With DFT-PBEsol, we obtain for an InAl₂As₃(110) slab (Cmc2₁) (12.3 Å thick) an ionization energy of 5.24 eV.
Calculations on a β-bismuth ferrite(100) slab (8.3 Å thick) with r2SCAN+rVV10 (remark: not the ground state) yield an ionization energy of 5.33 eV.
With MVS, we obtain for a CaHgO₂(11-20) slab (R-3m) (7.1 Å thick) an ionization energy of 5.09 eV.
With HISS, we obtain for an ordered Ba₀.₂Sr₀.₈O(010) slab (C2/m) (7.3 Å thick) an ionization energy of 4.16 eV.